First-principles data

Sc6PBi5 (space group C2/m) by vdW-DF-C09 → DOS near EF (about ±0.4 eV) 0.275 states/eV per atom
monoclinic W2ZrHfC2N2 (space group C2/m), lattice parameters set to HfZrTi2C2N2 values by r2SCAN → DOS near EF (about ±0.4 eV) 0.400 states/eV per atom
Ni2B (space group Immm), at 4 GPa by BLYP → DOS near EF (about ±0.4 eV) 0.413 states/eV per atom
orthorhombic Nb6Sc2AsP3 (space group Amm2) by WC → DOS near EF (about ±0.4 eV) 0.530 states/eV per atom
orthorhombic HfCrCN (space group Imma) by r2SCAN → DOS near EF (about ±0.4 eV) 0.185 states/eV per atom, spin polarisation near the Fermi level 41.82 %, highest spin magnetic moment among all atomic sites 2.514 μ_B, total-energy difference E − E(ordered I-4m2) -10.62 meV atom⁻¹
trigonal Mo2TiSi3C6 (space group P3m1) by HSE06 → DOS near EF (about ±0.4 eV) 0.232 states/eV per atom
triclinic Pt3PdSi4 (space group P-1), uniaxially strained by -3% along [100] by vdW-DF3-opt1 → DOS near EF (about ±0.4 eV) 0.257 states/eV per atom
orthorhombic Pt2NiCo21 (space group Immm), P = 6 GPa by rMS-RPBEl → DOS near EF (about ±0.4 eV) 0.889 states/eV per atom, spin polarisation near the Fermi level -67.10 %, highest spin magnetic moment among all atomic sites 1.828 μ_B
rhombohedral Cu2Rh7Sr3 (space group R-3m) by r2SCAN → DOS near EF (about ±0.4 eV) 1.066 states/eV per atom
triclinic Ni3Mn3Fe (space group P1), lattice parameters set to FeMn3Pd3 values by HSE06 → DOS near EF (about ±0.4 eV) 0.354 states/eV per atom, spin polarisation near the Fermi level 4.57 %, highest spin magnetic moment among all atomic sites 4.344 μ_B
Ag4InGa (space group Cmcm) by r2SCAN → DOS near EF (about ±0.4 eV) 0.227 states/eV per atom
YGe3 (space group I4/mmm) by AM05 → DOS near EF (about ±0.4 eV) 0.426 states/eV per atom
orthorhombic Ru4OsCrTa6 (space group Immm), P = 6 GPa by v2-sregTM → DOS near EF (about ±0.4 eV) 0.850 states/eV per atom
rhombohedral Nb3ZrSe8 (space group R-3m), +2.4% equibiaxial strain in (0001), other strain components zero by MS-PBEl → DOS near EF (about ±0.4 eV) 0.559 states/eV per atom
orthorhombic Mn2PbN3 (space group Cmcm) by LAK → DOS near EF (about ±0.4 eV) 0.530 states/eV per atom
tetragonal Pt3Mn (space group P4/mmm), +2.4% (001) biaxial strain by r2SCAN → DOS near EF (about ±0.4 eV) 0.886 states/eV per atom, highest spin magnetic moment among all atomic sites 3.949 μ_B, average in-plane stress (σxx + σyy)/2 (tensile > 0) 5.918 GPa; vs experimental value: unstrained Pt3Mn (Pm-3m): ordered moment 3.6 μB (for Mn)
Zr4FeN2 (space group Cmcm), spins ferromagnetic by SOGGA → DOS near EF (about ±0.4 eV) 0.552 states/eV per atom, spin polarisation near the Fermi level -0.07 %
AgAlTe2 (space group Amm2) by r2SCAN → DOS near EF (about ±0.4 eV) 0.148 states/eV per atom
cubic ZrC12 (space group Fm-3m), lattice parameters set to ZrB12 values by r2SCAN+rVV10+SOC → DOS near EF (about ±0.4 eV) 0.478 states/eV per atom
trigonal W3VSe5Te3 (space group P3m1) by rVV10 → DOS near EF (about ±0.4 eV) 0.554 states/eV per atom, spin polarisation near the Fermi level 8.26 %, highest spin magnetic moment among all atomic sites 0.880 μ_B
Cd4S3Te (space group C2/c) by r2SCAN → DOS near EF (about ±0.4 eV) 0.145 states/eV per atom
Hf3Pb3C4Ge2 (space group Pmm2) by r2SCAN → DOS near EF (about ±0.4 eV) 0.386 states/eV per atom
hexagonal InTi4O3 (space group P6_3/mmc) by PBEsol → DOS near EF (about ±0.4 eV) 0.601 states/eV per atom, isotropic shear modulus μ (Hill approximation) 84.39 GPa, Young's modulus E in the Hill approximation 219.6 GPa, C11 268.7 GPa, C12 123.2 GPa, C13 150.2 GPa
rhombohedral Pb3Ba (space group R-3m) by WC → DOS near EF (about ±0.4 eV) 0.510 states/eV per atom
tetragonal Ga2Pd9Ta (space group P4/mmm) by r2SCAN → DOS near EF (about ±0.4 eV) 0.434 states/eV per atom
Ru4Ag2CuNi5 (space group Cm), Cm order with 44% unlike pairs by HSE06 (remark: doubtful: the run may have ended in a false, metastable or unconverged electronic or spin state) → DOS near EF (about ±0.4 eV) 0.354 states/eV per atom, spin polarisation near the Fermi level -38.29 %
tetragonal TiPt (space group P4/mmm) by EV93 → DOS near EF (about ±0.4 eV) 0.969 states/eV per atom
monoclinic TaHfTeSSe2 (space group Pm) by HSE12 → DOS near EF (about ±0.4 eV) 0.335 states/eV per atom
La6As2SbBi3 (space group C2/m), +2% biaxial strain in the (010) plane, other dimensions held by optB88-vdW → DOS near EF (about ±0.4 eV) 0.219 states/eV per atom
tetragonal WTi (space group I4_1/amd) by r2SCAN → DOS near EF (about ±0.4 eV) 1.338 states/eV per atom
orthorhombic Ti6ZrHfGe4 (space group Amm2) by MS-B86bl → DOS near EF (about ±0.4 eV) 0.948 states/eV per atom
Zr6Al2BC (space group R-3m) by HLE17 → DOS near EF (about ±0.4 eV) 0.554 states/eV per atom